Simulation summary

DFT (r2SCAN) predicts that Na4Zr5O12 [P-3m1] has a cell volume per atom of 14.3 Å³/atom.
DFT (r2SCAN) predicts that Re$_2$MnAc$_3$N$_8$ [P-3m1] has an ω$_p$ of 1.47 eV, a √⟨v_F²⟩ of 2.68 ×10⁵ m/s, a ρλ of 65.0 ×10⁻¹⁶ Ω m², a min. plasma freq. of 1.40 eV, a Drude plasma energy (maximum over directions) of 1.61 eV and a resistivity × MFP along the best axis of 54.0 ×10⁻¹⁶ Ω m².
r2SCAN+U predicts that ZrNiLi$_2$O$_4$ [I-4m2] has a first-neighbor distance r(Zr–O) of 2.07 Å, a first-neighbor distance r(Ni–O) of 2.10 Å and a first-neighbor distance r(Li–O) of 2.11 Å.
r2SCAN+rVV10 predicts that TlLiTeSe$_3$ [Cmcm] has a mean Li Bader volume of 3.6 Å^3, a mean Tl Bader volume of 29.8 Å^3, a mean Te Bader volume of 22.8 Å^3 and a mean Se Bader volume of 31.2 Å^3.
DFT (r2SCAN) gives AlAuCu$_2$ [Pmmn] a mean Cu Bader volume of 12.7 Å^3, a mean Au Bader volume of 22.0 Å^3 and a mean Al Bader volume of 7.0 Å^3.
r2SCAN + spin-orbit coupling gives In$_2$ZnSe$_4$ [Fd-3m] a spin splitting ΔE$_{VB}$ of 0.00 meV, a VB spin-splitting coefficient α of 0.00 eV Å, a spin splitting Δ$_{CB}$ of 0.00 meV and a spin-splitting coefficient α$_{CB}$ of 0.00 eV Å.
DFT (r2SCAN) gives PtBiSr$_2$O$_6$ [C2/m] an average net Bader charge per Sr atom of 1.63 e, an average net Bader charge per Bi atom of 2.48 e, an average net Bader charge per Pt atom of 1.16 e and an average net Bader charge per O atom of -1.15 e.
r2SCAN+rVV10 predicts that La2LuSe3 [P-3m1] has a CIELAB lightness L* of 65, an a* of 8, a b* coordinate in CIELAB colour space of 22 and a chroma in the CIE L*a*b* colour space of 23.
r2SCAN+U shifted to the HSE06 gap predicts that TiMn$_7$Ca$_3$Sr$_5$O$_{24}$ [Cm] has a theoretical offset of the absorption onset above the band gap of 0.33 eV, a photon energy hν at the 10 per micron onset of direct absorption of 2.54 eV, an α$_{direct}$ at λ = 589 nm of 0.0089 per μm and a η$_{max}$ of an ideal 0.5 μm thick solar cell (direct transitions only) of 13.7 %.
DFT (r2SCAN) gives CsMgPO$_4$·6H$_2$O [F-43m] a mean Cs Bader volume of 40.6 Å^3, a mean Mg Bader volume of 4.6 Å^3, a mean H Bader volume of 1.6 Å^3, a mean P Bader volume of 2.8 Å^3 and a mean O Bader volume of 17.7 Å^3.
DFT (r2SCAN) predicts that La2MgCo2 [P4/mbm] has a modulus of the magnesium nuclear quadrupole coupling e²Qq/h of 3.14 MHz, a highest-frequency Mg NQR line of 0.942 MHz, a V$_{zz}$(Co) of 4.96 ×10²¹ V/m², an asymmetry parameter of the electric field gradient at Co of 0.01, a modulus of the cobalt nuclear quadrupole coupling e²Qq/h of 50.3 MHz and a highest-frequency Co NQR line of 10.8 MHz.
DFT (r2SCAN) predicts that Zr$_5$Sc$_3$ [Cmmm] has a first-neighbor distance r(Sc–Zr) of 3.17 Å, a shortest Zr–Zr distance of 3.18 Å and a shortest Sc–Sc distance of 3.20 Å.